Within r2SCAN+rVV10, the calcium molybdenum telluride CaMo₆Te₆ [P-6, no. 174] is found to have a 3d-projected local density of states at the Fermi level per eV per calcium atom of 0.11, a 4d-projected local density of states at the Fermi level per eV per molybdenum atom of 0.23, a 5s-projected local density of states at the Fermi level per eV per tellurium atom of 0.002 and a 5p-projected local density of states at the Fermi level per eV per tellurium atom of 0.049.